Computed values

hexagonal Ga2MnTi6 in P-62m, #189; r²SCAN with spin–orbit coupling; anisotropy constant K -0.047 MJ/m³; E_MAE -0.042 meV per magnetic atom
tetragonal IrRh2Ni in I4/mmm, #139; r²SCAN with spin–orbit coupling; anisotropy constant K 1.74 MJ/m³; E_MAE 0.57 meV per magnetic atom
orthorhombic Pd6Fe2Ge in Fmmm, #69; r²SCAN with spin–orbit coupling; anisotropy constant K 0.48 MJ/m³; E_MAE 0.20 meV per magnetic atom; magnetocrystalline anisotropy field μ₀H_A 1.7 T; magnetic hardness parameter κ 1.12; theoretical (BH)_max 97 kJ/m³
Li2VF4 in Imma; r²SCAN with spin–orbit coupling; anisotropy constant K 0.0077 MJ/m³; E_MAE 0.0036 meV per magnetic atom
MnRuIr6 in P-6m2; r²SCAN with spin–orbit coupling; anisotropy constant K 1.95 MJ/m³; E_MAE 1.4 meV per magnetic atom
hexagonal MnTiAs in P-62m, #189; r²SCAN with spin–orbit coupling; anisotropy constant K 0.14 MJ/m³; E_MAE 0.039 meV per magnetic atom
tetragonal ZnFe3Mn2 in P4/mmm, #123; r²SCAN with spin–orbit coupling; anisotropy constant K -1.52 MJ/m³; E_MAE -0.15 meV per magnetic atom
monoclinic Ni3Co4V2 in C2/m, #12; r²SCAN with spin–orbit coupling; anisotropy constant K 0.25 MJ/m³; E_MAE 0.026 meV per magnetic atom; magnetocrystalline anisotropy field μ₀H_A 1.0 T; magnetic hardness parameter κ 0.89; theoretical (BH)_max 80 kJ/m³
tetragonal Fe8Ge in I4/mmm, #139; r²SCAN with spin–orbit coupling; anisotropy constant K -1.11 MJ/m³; E_MAE -0.094 meV per magnetic atom
Fe2NiAuN in P4/mmm; r²SCAN with spin–orbit coupling; anisotropy constant K 3.47 MJ/m³; E_MAE 0.63 meV per magnetic atom
tetragonal ZnPdCoTi in P4mm, #99; r²SCAN with spin–orbit coupling; anisotropy constant K -0.11 MJ/m³; E_MAE -0.038 meV per magnetic atom
tetragonal In2Pd9Mn in P4/mmm, #123; r²SCAN with spin–orbit coupling; anisotropy constant K 0.061 MJ/m³; E_MAE 0.071 meV per magnetic atom
Cs2AgFeBr6 in Fm-3m; r²SCAN with spin–orbit coupling; anisotropy constant K -0.0011 MJ/m³; E_MAE -0.0021 meV per magnetic atom
monoclinic Al2Ni8Mn in C2/m, #12; r²SCAN with spin–orbit coupling; anisotropy constant K 0.46 MJ/m³; E_MAE 0.12 meV per magnetic atom; magnetocrystalline anisotropy field μ₀H_A 1.8 T; magnetic hardness parameter κ 1.16; theoretical (BH)_max 86 kJ/m³
MnN in P63/mmc; r²SCAN with spin–orbit coupling; anisotropy constant K 0.37 MJ/m³; E_MAE 0.043 meV per magnetic atom
V4CoAuC2 in P-6m2; r²SCAN with spin–orbit coupling; anisotropy constant K 0.087 MJ/m³; E_MAE 0.051 meV per magnetic atom
tetragonal GaFeCo2 in P4/mmm, #123; r²SCAN with spin–orbit coupling; anisotropy constant K -0.63 MJ/m³; E_MAE -0.061 meV per magnetic atom
NbCoRhPt in Pmmm; r²SCAN with spin–orbit coupling; anisotropy constant K 0.47 MJ/m³; E_MAE 0.17 meV per magnetic atom
tetragonal FeSr2O3I in P4/nmm, #129; r²SCAN with spin–orbit coupling; anisotropy constant K -0.16 MJ/m³; E_MAE -0.12 meV per magnetic atom
hexagonal NiMnSi in P-62m, #189; r²SCAN with spin–orbit coupling; anisotropy constant K -0.13 MJ/m³; E_MAE -0.029 meV per magnetic atom
orthorhombic MnZnBaTe3 in Cmcm, #63; r²SCAN with spin–orbit coupling; anisotropy constant K 0.0058 MJ/m³; E_MAE 0.0065 meV per magnetic atom
tetragonal AuFeCaP in P4/nmm, #129; r²SCAN with spin–orbit coupling; anisotropy constant K 0.33 MJ/m³; E_MAE 0.15 meV per magnetic atom
MnCuZn4 in P4/mmm; r²SCAN with spin–orbit coupling; anisotropy constant K -0.37 MJ/m³; E_MAE -0.19 meV per magnetic atom
La2MgVN in P4/mmm; r²SCAN with spin–orbit coupling; anisotropy constant K 0.31 MJ/m³; E_MAE 0.22 meV per magnetic atom